| Crystal | Space group | System | Theory | Remark | Highest phonon wavenumber at q = 0 (without LO–TO splitting) [1/cm] |
|---|---|---|---|---|---|
| monoclinic Ni2Ag5 | C2/m | - | DFT (PBEsol) | without LO-TO splitting | 203 |
| tetragonal CrNi4 | I4/m | - | BEEF-vdW | without LO-TO splitting | 273 |
| rhombohedral HgCd3SeTe3 | R3m | - | SevenNet-0 (machine-learned potential) | without LO-TO splitting | 163 |
| cubic VFeSb | F-43m | at 2.5 gigapascals | DFT (PBEsol) | without LO-TO splitting | 290 |
| Cd6Te5Se | Cm | +1.5% biaxial strain in the (010) plane | DFT (PBEsol) | without LO-TO splitting | 169 |
| cubic NaCu2 | Fd-3m | - | DFT (PBEsol) | without LO-TO splitting | 251 |
| monoclinic YBS3 | C2/m | (001) in-plane biaxial strain of +1.5% | DFT (PBEsol) | without LO-TO splitting | 676 |
| cubic K2NaCaF6 | Fm-3m | at 6 gigapascals | hybrid DFT (HSE06) | without LO-TO splitting | 504 |
| monoclinic ordered In0.75Al0.25Sb | Pm | - | DFT (r2SCAN) | without LO-TO splitting | 298 |
| monoclinic YScAg4 | C2/m | (010) biaxial strain, ε∥ = +1.5%, ε⊥ = 0 | DFT (PBEsol) | without LO-TO splitting | 213 |
| Pb5Mg2S5Se2 | R3m | - | DFT (r2SCAN) | without LO-TO splitting | 297 |
| tetragonal SNF | P-421c | at 2 gigapascals | HSE06+D3(BJ) | without LO-TO splitting | 1217 |
| tetragonal Mg5ZnO6 | P4/mmm | - | DFT (PBEsol) | without LO-TO splitting | 648 |
| cubic ordered Ta0.25Nb0.75C | Pm-3m | - | SevenNet-0 (machine-learned potential) | without LO-TO splitting | 489 |
| rhombohedral Ga2AlB2P5 | R3m | - | PET-OMAD-S (machine-learned potential) | without LO-TO splitting | 739 |
| Ba2RuRhSn2 | P-4m2 | on the lattice of Ba2RuRhGe2 | DFT (PBEsol) | without LO-TO splitting | 239 |